Computed values

Q: What does HSE12s give for Zr2CoNi3Ge3 (space group No. 38)?
A: The density of states within about 0.4 eV of the Fermi energy is 0.434 states/eV per atom.

Q: What does DFT (LDA) give for a neutral In antisite on the As site (site 3 of 3) in ordered In0.5Ga0.5As0.5Sb0.5 (space group No. 25) (cell size N_atoms = 24) (remark: doubtful)?
A: The net spin magnetic moment per cell is 0.000 μB.